Simulation summary

At the r2SCAN level, hexagonal Dy5Si3C (space group P63/mcm) shows a resistivity–mean free path product along the worst axis of 59.7 ×10⁻¹⁶ Ω m².